Task: estimate the r2SCAN and r2SCAN+rVV10 result for AuCaTe3Y (P21/m).
Answer: highest polar LO phonon frequency 201 1/cm

Task: estimate the r2SCAN and r2SCAN+rVV10 result for Bi2Te3 (R3m).
Answer: highest polar LO phonon frequency 147 1/cm

Q: What does r2SCAN+U+rVV10 and HSE06 give for MnO8S2 (C2/m)?
A: The highest polar LO phonon frequency is 1377 1/cm.

Task: estimate the r2SCAN+U and HSE06 result for usovite-type Ba2CaCuF14Fe2.
Answer: highest polar LO phonon frequency 589 1/cm

Q: What does r2SCAN meta-GGA give for In3Ru (P42/mnm)?
A: The highest polar LO phonon frequency is 266 1/cm.

Task: estimate the r2SCAN and r2SCAN+rVV10 result for Mo3Te4Se2 (P-6m2).
Answer: highest polar LO phonon frequency 337 1/cm

Task: estimate the r2SCAN meta-GGA result for MoNb12O33 (P1).
Answer: highest polar LO phonon frequency 1009 1/cm

Q: What does PBEsol+U give for β-Cu3O8V2?
A: The highest polar LO phonon frequency is 933 1/cm.

Task: estimate the r2SCAN+U and HSE06 result for Ca2MnNbO6 (P21/c).
Answer: highest polar LO phonon frequency 805 1/cm

Task: estimate the PBEsol+U result for CaCu3O4 (Pm-3n).
Answer: highest polar LO phonon frequency 552 1/cm

Task: estimate the r2SCAN and r2SCAN+rVV10 result for BaF12V2 (C2).
Answer: highest polar LO phonon frequency 807 1/cm

Q: What does r2SCAN meta-GGA give for beta-Li3O4Ta?
A: The highest polar LO phonon frequency is 831 1/cm.

Q: What does r2SCAN meta-GGA give for MgMoO4 (Cmcm)?
A: The highest polar LO phonon frequency is 1010 1/cm.

Task: estimate the r2SCAN+rVV10 and HSE06 result for ReOF4 (C2/c).
Answer: highest polar LO phonon frequency 1132 1/cm

Task: estimate the r2SCAN meta-GGA result for elpasolite Cs2NaScF6 (Fm-3m).
Answer: highest polar LO phonon frequency 514 1/cm

Q: What does r2SCAN+U and HSE06 give for MgO5SiV (P1)?
A: The highest polar LO phonon frequency is 1049 1/cm.

Task: estimate the r2SCAN and PBEsol+U result for AgO8PdS2 (C2/m).
Answer: highest polar LO phonon frequency 1238 1/cm

Q: What does r2SCAN+U and HSE06 give for CoF4Sn (P-1)?
A: The highest polar LO phonon frequency is 514 1/cm.

Q: What does r2SCAN meta-GGA give for HgS3Zn2 (Fdd2)?
A: The highest polar LO phonon frequency is 338 1/cm.

Q: What does r2SCAN and r2SCAN+rVV10 give for CdAl4Sb4S (R3m)?
A: The highest polar LO phonon frequency is 456 1/cm.

Q: What does r2SCAN and r2SCAN+rVV10 give for BaAg2GeSe3S (P1)?
A: The highest polar LO phonon frequency is 389 1/cm.

Q: What does r2SCAN+U and HSE06 give for O13Sr2Ti6 (C2/m)?
A: The highest polar LO phonon frequency is 920 1/cm.

Q: What does r2SCAN meta-GGA give for ClCu3S3Te (R3m)?
A: The highest polar LO phonon frequency is 354 1/cm.

Task: estimate the r2SCAN and r2SCAN+rVV10 result for GaNaTe2 (I4/mcm).
Answer: highest polar LO phonon frequency 218 1/cm

Task: estimate the PBEsol+U result for O4TiV (C2/m).
Answer: highest polar LO phonon frequency 1010 1/cm

Q: What does r2SCAN and r2SCAN+rVV10 give for ordered GaSb0.25As0.75 (P-43m)?
A: The highest polar LO phonon frequency is 273 1/cm.

Q: What does r2SCAN and r2SCAN+rVV10 give for BaSe3Si (C2/m)?
A: The highest polar LO phonon frequency is 498 1/cm.

Q: What does r2SCAN meta-GGA give for Ba3Ge6N2O12 (P-3)?
A: The highest polar LO phonon frequency is 882 1/cm.

Q: What does r2SCAN meta-GGA give for BaO8P2Zn2 (P21/c)?
A: The highest polar LO phonon frequency is 1151 1/cm.

Task: estimate the r2SCAN meta-GGA result for BeCdS2 (Pmc21).
Answer: highest polar LO phonon frequency 610 1/cm

Task: estimate the r2SCAN+U and PBEsol+U result for AgMgNiF6 (C2/c).
Answer: highest polar LO phonon frequency 546 1/cm

Task: estimate the r2SCAN meta-GGA result for Ga2O4Sr (P21).
Answer: highest polar LO phonon frequency 801 1/cm